asymmetric Σ9 [1-10] (111)//(-1-15) tilt boundary in face-centered cubic copper by r²SCAN (remark: a lower structure may exist) → nearest-neighbor Cu-Cu distance (shortest) 2.40 Å